Computed values

At the r2SCAN meta-GGA level, HfCu4Zn5 [P4/mmm] shows an enthalpy of formation of -0.1 eV atom⁻¹.
According to r2SCAN+U, Ni₅CrO₄(BO₃)₂ [Pmc2₁, No. 26] has a Ni 3d orbital occupancy per atom of 8.2, a nickel 3d band centre (filled states only, Fermi level at zero) of -3.22 eV, a Cr 3d orbital occupancy per atom of 4.1, a chromium 3d band centre (filled states only, Fermi level at zero) of -2.33 eV, a B 2p orbital occupancy per atom of 1.0 and a boron 2p band centre (filled states only, Fermi level at zero) of -5.96 eV.